{"compound": "amorphous phase of In-Ga-Zn-O with 3:1:2 cation stoichiometry", "system": "O atom (bonded to 1 In, 2 Ga and 1 Zn; 3.14 Å from the defect) at an O vacancy (charge +2; the missing O was bonded to 2 In and 1 Ga; nearest metals Ga at 2.4 Å, In at 2.6 Å, Ga at 3.2 Å, In at 3.3 Å and Zn at 3.4 Å)", "method": "HSE06 on r²SCAN geometries", "remark": "such values missed their lab check; a learned potential made the glass", "¹⁷O quadrupole coupling constant (C_Q) [MHz]": -2.56}
{"compound": "HfZrO4", "space_group": "Pc", "system": "vacancy of O next to interstitial H, polar orthorhombic phase, Hf and Zr in alternate (001) planes, charge -2, spin 1/2, on the O site with 1 Hf and 2 Zr at a mean 2.11 Å, about C1 symmetry", "method": "PBEsol on HSE06 geometries", "sum of H atomic spin populations [electrons]": 0.11, "sum of Hf atomic spin populations [electrons]": 0.04, "sum of O atomic spin populations [electrons]": 0.23, "sum of Zr atomic spin populations [electrons]": 0.63}
{"compound": "bare Cu(111) slab", "system": "C atom (bonded to H and 2 C; one of 3 alike) of intact adsorbed benzaldehyde, θ = 1.14 nm⁻²", "method": "r²SCAN+rVV10", "bond length d(C-H) [Å]": 1.09, "smallest bond length d(C–C) [Å]": 1.41, "largest bond length d(C–C) [Å]": 1.43, "vertical position with respect to the top non-H surface atom prior to adsorption [Å]": 2.1}
{"compound": "amorphous phase of In-Ga-Zn-O with 1:3:2 cation stoichiometry", "system": "H on metal at an O vacancy holding two H (charge 0)", "method": "LAK on r²SCAN geometries", "remark": "such values missed their lab check, which had only other elements; a learned potential made the glass; some sites aren't minima in HSE06; some sites include a lasting rearrangement of the glass", "mean magnitude of the ²H quadrupolar coupling constant C_Q over 12 sites [MHz]": 0.077, "²H C_Q magnitude (min. of 12 sites) [MHz]": 0.041, "²H quadrupole coupling e²qQ/h (C_Q), largest magnitude among 12 sites [MHz]": 0.101, "1σ spread in the magnitude of C_Q(²H) across 12 sites [MHz]": 0.017}